DFT results

Formula  Space group  Method  Compression modulus [GPa]
Na2Ga2SiSe6  I4/mcm  r²SCAN+rVV10  26
TiGe2O6  C2/c  DFT (r2SCAN)  95
Ag2HgSiTe4  P-42m  r²SCAN+rVV10  46
Y4Rh3Pd9  Pm-3m  DFT (r2SCAN)  143